We ran r²SCAN on Co5La12Sn [Immm] and found that its density of electronic states at ε_F is 0.67 per eV per atom. We ran r²SCAN shifted to the HSE06 gap on CNa3O7PSr [P2_1] and found that its photon energy at which the direct absorption coefficient reaches 1 μm⁻¹ is 7.45 eV, its theoretical absorption edge offset above E_g is 1.19 eV, its photon energy at which the direct absorption coefficient reaches 10 μm⁻¹ is 7.83 eV, its linear absorption coefficient (direct transitions, 589 nm) is 0.00 per μm and its ideal solar conversion efficiency of a 0.5 micron thick PV cell without phonon-assisted absorption is 0.0 %.